First-principles data

Within the study of adsorption in HSE06 (starting from r2SCAN's structures), the (0001) surface of Ni2Sn5 in P-3m1 is found to have a H adsorption energy (HSE06) of 0.03 eV.
orthorhombic ordered In0.25Al0.75Sb in No. 25 was studied in r2SCAN+rVV10, where its modulus of rigidity (G) equals 29 GPa and its Young's modulus equals 75 GPa.